DFT results

gas-phase reaction AgCl(py) → AgCl + pyridine, py: pyridine | a collision-limit estimate on ωB97M-V//PBE0-D3(BJ) (remark: not checked against measurements) | log10 of an upper bound on the high-pressure rate constant in s⁻¹ at 200 °C: 4.0 | log10 of an upper bound on the high-pressure rate constant in s⁻¹ at 300 °C: 6.4 | log10 of an upper bound on the high-pressure rate constant in s⁻¹ at 400 °C: 8.0
gas-phase reaction AlH3(thf) → AlH3 + THF, thf: tetrahydrofuran | a collision-limit estimate on CCSD(T)//PBE0-D3(BJ) (remark: not checked against measurements) | log10 of an upper bound on the high-pressure rate constant in s⁻¹ at 200 °C: 5.7 | log10 of an upper bound on the high-pressure rate constant in s⁻¹ at 300 °C: 7.7 | log10 of an upper bound on the high-pressure rate constant in s⁻¹ at 400 °C: 9.1